Simulation summary

formula	case	functional	remark	result
amorphous In-Ga oxide (In:Ga = 1:2)	O atom (bonded to 2 In and 1 Ga; 3.13 Å from the defect) at interstitial H (charge +1; as a hydroxyl; nearest metals Ga at 2.3 Å, In at 2.5 Å, In at 2.5 Å, Ga at 2.7 Å and Ga at 2.9 Å)	r2SCAN	not checked against measurements; a learned potential made the glass; without the cell's charged background, about 0.2 eV higher per unit of positive charge; with the core hole its sign may differ	initial-state O 1s binding-energy shift (relative to its element's mean in the defect-free film) -0.44 eV; initial-state O 1s binding-energy shift (relative to the same atom without the defect) 0.23 eV
In-Ga-Zn oxide (amorphous, 3:2:1 metal atomic ratio)	O atom (bonded to 3 In and 1 Zn; 3.55 Å from the defect) at interstitial H (charge -1; as a hydroxyl; nearest metals Ga at 2.4 Å, Zn at 2.6 Å, In at 2.7 Å, Ga at 2.8 Å and In at 2.9 Å)	r2SCAN	not checked against measurements; a learned potential made the glass; it may ionize in a larger cell; metals trap two of the electrons, and in HSE06 such forms are almost never as stable as charge +1; without the cell's charged background, about 0.2 eV higher per unit of positive charge; with the core hole its sign may differ	initial-state O 1s binding-energy shift (relative to its element's mean in the defect-free film) 0.34 eV; initial-state O 1s binding-energy shift (relative to the same atom without the defect) -0.11 eV
amorphous HfO2/amorphous In3GaZn2O8 heterostructure	model's only O atom bonded to two In, one Ga and one Hf in the amorphous In3GaZn2O8 in a stack	PBEsol on HSE06 geometries	atoms' shifts narrowly missed their lab check; one small model of the interface	initial-state O 1s binding-energy shift (relative to the mean line inside the amorphous In3GaZn2O8) 0.32 eV
In-Ga-Zn oxide (amorphous, 1:3:6 metal atomic ratio)	O atom (bonded to 1 In, 1 Ga and 2 Zn; 3.52 Å from the defect) at interstitial H (charge -1; as a hydroxyl; nearest metals Ga at 2.4 Å, Zn at 2.6 Å, In at 2.7 Å, In at 2.7 Å and Zn at 3.0 Å)	r2SCAN	not checked against measurements; a learned potential made the glass; metals trap two of the electrons, and in HSE06 such forms are almost never as stable as charge +1; without the cell's charged background, about 0.2 eV higher per unit of positive charge; with the core hole its sign may differ	initial-state O 1s binding-energy shift (relative to its element's mean in the defect-free film) 0.11 eV; initial-state O 1s binding-energy shift (relative to the same atom without the defect) 0.11 eV
In-Ga-Zn oxide (amorphous, 2:1:1 metal atomic ratio)	O atom (bonded to 2 Ga and 1 Zn; 3.18 Å from the defect) at an O vacancy holding one H (charge +1; as H on metal; the missing O was bonded to 2 In and 1 Ga; nearest metals In at 2.1 Å, In at 2.1 Å, Ga at 2.8 Å, Zn at 3.7 Å and Ga at 3.9 Å)	r2SCAN	not checked against measurements; a learned potential made the glass; includes a lasting rearrangement of the glass; without the cell's charged background, about 0.2 eV higher per unit of positive charge; with the core hole its sign may differ	initial-state O 1s binding-energy shift (relative to its element's mean in the defect-free film) 0.28 eV; initial-state O 1s binding-energy shift (relative to the same atom without the defect) -0.07 eV
InGaZnO4 in the amorphous phase	O atom (bonded to 1 In, 1 Ga and 1 Zn; 2.93 Å from the defect) at an O vacancy holding two H (charge +2; as one H on metal and a hydroxyl; the missing O was bonded to 3 In; nearest metals In at 2.0 Å, In at 2.1 Å, In at 2.3 Å, Zn at 3.1 Å and In at 3.2 Å)	r2SCAN	not checked against measurements; a learned potential made the glass; without the cell's charged background, about 0.2 eV higher per unit of positive charge; with the core hole its sign may differ	initial-state O 1s binding-energy shift (relative to its element's mean in the defect-free film) 0.14 eV; initial-state O 1s binding-energy shift (relative to the same atom without the defect) 0.14 eV
In2O3 in the amorphous phase	O atom (bonded to 4 In; 3.96 Å from the defect) at interstitial H (charge -1; as H on metal; nearest metals In at 1.9 Å, In at 1.9 Å, In at 2.7 Å, In at 2.7 Å and In at 3.4 Å)	r2SCAN	not checked against measurements; a learned potential made the glass; usually not the lowest form at this charge; includes a lasting rearrangement of the glass; without the cell's charged background, about 0.2 eV higher per unit of positive charge; with the core hole its sign may differ	initial-state O 1s binding-energy shift (relative to its element's mean in the defect-free film) 0.10 eV; initial-state O 1s binding-energy shift (relative to the same atom without the defect) -0.10 eV
amorphous In-Ga-Zn oxide (In:Ga:Zn = 3:1:2)	O atom (bonded to 3 In; to 4 In without the defect; 3.98 Å from the defect) at an O vacancy holding two H (charge 0; as two H on metals; the missing O was bonded to 1 In, 1 Ga and 2 Zn; nearest metals Zn at 1.9 Å, Ga at 1.9 Å, Zn at 2.2 Å, In at 2.8 Å and Ga at 3.4 Å)	r2SCAN	not checked against measurements; a learned potential made the glass; with the core hole its sign may differ	initial-state O 1s binding-energy shift (relative to its element's mean in the defect-free film) -0.23 eV; initial-state O 1s binding-energy shift (relative to the same atom without the defect) -0.43 eV
In-Ga-Zn oxide (amorphous, 1:1:2 metal atomic ratio)	O atom (bonded to 1 In and 3 Zn; to 1 In, 1 Ga and 2 Zn without the defect; 2.35 Å from the defect) at an O vacancy (charge +2; the missing O was bonded to 1 In, 1 Ga and 2 Zn; nearest metals Zn at 1.8 Å, In at 2.3 Å, Zn at 2.5 Å, Zn at 3.0 Å and Ga at 3.1 Å)	r2SCAN	not checked against measurements; a learned potential made the glass; includes a lasting rearrangement of the glass; without the cell's charged background, about 0.2 eV higher per unit of positive charge; with the core hole its sign may differ	initial-state O 1s binding-energy shift (relative to its element's mean in the defect-free film) 0.12 eV; initial-state O 1s binding-energy shift (relative to the same atom without the defect) 0.30 eV
In-Ga-Zn oxide (amorphous, 2:1:2 metal atomic ratio)	O atom (bonded to 3 In; 2.96 Å from the defect) at an O vacancy holding two H (charge 0; as two H on metals; the missing O was bonded to 3 In and 1 Ga; nearest metals Ga at 1.9 Å, In at 2.3 Å, In at 2.6 Å, In at 2.6 Å and Ga at 3.3 Å)	r2SCAN	not checked against measurements; a learned potential made the glass; with the core hole its sign may differ	initial-state O 1s binding-energy shift (relative to its element's mean in the defect-free film) -0.10 eV; initial-state O 1s binding-energy shift (relative to the same atom without the defect) 0.05 eV
amorphous oxide of Ga and Zn in the atomic ratio 1:1	O atom (bonded to 2 Ga and 2 Zn; 2.72 Å from the defect) at an O vacancy holding one H (charge +1; as H on metal; the missing O was bonded to 3 Ga; nearest metals Ga at 1.7 Å, Ga at 2.0 Å, Ga at 2.7 Å, Zn at 3.2 Å and Zn at 3.2 Å)	r2SCAN	not checked against measurements; a learned potential made the glass; without the cell's charged background, about 0.2 eV higher per unit of positive charge; with the core hole its sign may differ	initial-state O 1s binding-energy shift (relative to its element's mean in the defect-free film) 0.79 eV; initial-state O 1s binding-energy shift (relative to the same atom without the defect) 0.08 eV
amorphous oxide of In and Zn in the atomic ratio 1:1	O atom (neighbours Zn at 1.90 Å (which has 4 O), In at 2.10 Å (5 O), In at 2.12 Å (6 O); 2.37 Å from the defect) at interstitial H (charge -1; as H on metal; nearest metals In at 1.8 Å, In at 2.0 Å, In at 2.9 Å, In at 2.9 Å and In at 3.0 Å)	r2SCAN	not checked against measurements; a learned potential made the glass; usually not the lowest form at this charge; without the cell's charged background, about 0.2 eV higher per unit of positive charge; with the core hole its sign may differ	initial-state O 1s binding-energy shift (relative to its element's mean in the defect-free film) -0.63 eV; initial-state O 1s binding-energy shift (relative to the same atom without the defect) -0.26 eV
amorphous In-Ga-Zn oxide (In:Ga:Zn = 5:1:3)	O atom (bonded to 2 In, 1 Ga and 1 Zn; 2.54 Å from the defect) at interstitial H (charge -1; as H on metal; nearest metals In at 1.8 Å, Ga at 2.0 Å, Ga at 2.6 Å, Zn at 2.8 Å and In at 3.4 Å)	r2SCAN	not checked against measurements; a learned potential made the glass; usually not the lowest form at this charge; without the cell's charged background, about 0.2 eV higher per unit of positive charge; with the core hole its sign may differ	initial-state O 1s binding-energy shift (relative to its element's mean in the defect-free film) -0.13 eV; initial-state O 1s binding-energy shift (relative to the same atom without the defect) -0.11 eV
amorphous oxide of In and Zn in the atomic ratio 1:5	O atom (bonded to 2 In and 2 Zn; 3.01 Å from the defect) at an O vacancy (charge +2; the missing O was bonded to 4 Zn; nearest metals Zn at 1.9 Å, Zn at 2.3 Å, Zn at 2.3 Å, Zn at 2.6 Å and Zn at 3.1 Å)	r2SCAN	not checked against measurements; a learned potential made the glass; without the cell's charged background, about 0.2 eV higher per unit of positive charge; with the core hole its sign may differ	initial-state O 1s binding-energy shift (relative to its element's mean in the defect-free film) 0.59 eV; initial-state O 1s binding-energy shift (relative to the same atom without the defect) 0.48 eV
amorphous In-Ga oxide (In:Ga = 2:1)	O atom (bonded to 3 In and 1 Ga; 2.15 Å from the defect) at an O vacancy (charge 0; the missing O was bonded to 1 In and 2 Ga; nearest metals In at 1.7 Å, Ga at 1.8 Å, Ga at 2.5 Å, Ga at 3.3 Å and In at 3.4 Å)	r2SCAN	not checked against measurements; a learned potential made the glass; includes a lasting rearrangement of the glass; with the core hole its sign may differ	initial-state O 1s binding-energy shift (relative to its element's mean in the defect-free film) 0.33 eV; initial-state O 1s binding-energy shift (relative to the same atom without the defect) 0.10 eV
In-Ga-Zn oxide (amorphous, 2:1:3 metal atomic ratio)	O atom (bonded to 2 In, 1 Ga and 1 Zn; 3.87 Å from the defect) at interstitial H (charge -1; as a hydroxyl; nearest metals Zn at 2.4 Å, Zn at 2.5 Å, In at 2.6 Å, In at 2.6 Å and In at 2.7 Å)	r2SCAN	not checked against measurements; a learned potential made the glass; metals trap two of the electrons, and in HSE06 such forms are almost never as stable as charge +1; includes a lasting rearrangement of the glass; without the cell's charged background, about 0.2 eV higher per unit of positive charge; with the core hole its sign may differ	initial-state O 1s binding-energy shift (relative to its element's mean in the defect-free film) 0.74 eV; initial-state O 1s binding-energy shift (relative to the same atom without the defect) -0.04 eV